* baddeleyite (ZrO2), Co_Zr center, charge -1, spin 2, about C1 symmetry, nucleus: Zr with 7 O at 2.05 to 2.29 Å, 3.82 Å from the atom with the most spin: PBEsol on HSE06 geometries (remark: hardly checked against measurements for such a metal; the isotropic part lacks core polarization) ⁹¹Zr anisotropic hyperfine coupling constant b (A∥ = a + 2b) -0.78 MHz
* gas-phase dissociation IrCp(vtms)(CO)⁻ → Ir(vtms)(CO) + Cp⁻, vtms: vinyltrimethylsilane: ωB97M-V//ωB97X-D3(BJ) (remark: not checked against measurements; the ion is at best metastable; a dipole-bound anion wouldn't show in this basis) energy of dissociation at 0 K 2.14 eV
* amorphous multicomponent oxide with In, Ga and Zn cations in a mole ratio of 4:1:1, O atom (bonded to 2 In and 1 Ga; 3.52 Å from the defect) at interstitial H (charge +1; as a hydroxyl; nearest metals Zn at 2.3 Å, Ga at 2.5 Å, In at 2.6 Å, In at 3.4 Å and In at 3.4 Å): LAK on r2SCAN geometries (remark: such values missed their lab check; a learned potential made the glass; includes a lasting rearrangement of the glass) NQCC C_Q for ¹⁷O 4.41 MHz
* ordered Hf0.5Zr0.5O2 (Pc), Al_Zr–W_Hf complex, polar orthorhombic phase, Hf and Zr in alternate (001) planes, charge +2, spin 1/2, about C1 symmetry, nucleus: Hf with 7 O at 2.00 to 2.31 Å, 2.28 Å from the atom with the most spin: r2SCAN on HSE06 geometries (remark: the isotropic part lacks core polarization) A_iso(¹⁷⁷Hf) -11.0 MHz, ¹⁷⁷Hf dipolar HFC A_dip (A∥ = A_iso + 2A_dip) -0.36 MHz